DFT results

When a (010) film of NiV2Se4 (about 8 Å thick, with Te for the outermost Se) is calculated with r2SCAN meta-GGA (remark: doubtful), the VBM depth below vacuum is 5.0 eV.
When an Al3 As3 Ga3 P1 Sb2(010) slab in Cm (18.4 Å thick) is calculated with HSE06 hybrid DFT, the VBM depth below vacuum is 5.3 eV.
We ran HSE06 hybrid DFT on a Ca2 Fe1 Mo1 O6(010) slab in P2_1/c (5.5 Å thick) and found that its VBM depth below vacuum is 3.8 eV.
When the (11-20) surface of Ba2H3I in P-3m1 (4.4 Å film) is calculated with HLE16, the VBM depth below vacuum is 5.4 eV.
When an Ag1 Sc1 Se2(10-10) slab in P-3m1 (16.7 Å thick) is calculated with HSE06 hybrid DFT, the VBM depth below vacuum is 5.9 eV.
When an Ag2 Cd1 Se2 Si1 Te2(110) slab in Fmm2 (15.1 Å thick) is calculated with DFT-LDA, the VBM depth below vacuum is 5.4 eV.
When a Cl6 Mn1 Rb1 V1(11-20) slab in P312 (6.3 Å thick) is calculated with DFT (PBEsol), the VBM depth below vacuum is 5.5 eV.
We ran r2SCAN meta-GGA on a H1 K1 Sn1(100) slab in Ama2 (11.7 Å thick) and found that its VBM depth below vacuum is 2.9 eV.
We ran r²SCAN+rVV10 on a Br10 Co1 Y6(010) slab in P-1 (8.0 Å thick) and found that its VBM depth below vacuum is 4.1 eV.
When a Sn2 Te5(010) slab in C2/m (6.4 Å thick) is calculated with DFT (PBEsol), the VBM depth below vacuum is 4.3 eV.
When a sheet of CdI2 in P-3m1 (2 layers) is calculated with rVV10, the VBM depth below vacuum is 6.4 eV.
When a thallium fluoride(010) slab in Pmmn (4.4 Å thick) is calculated with DFT (PBEsol), the VBM depth below vacuum is 6.0 eV.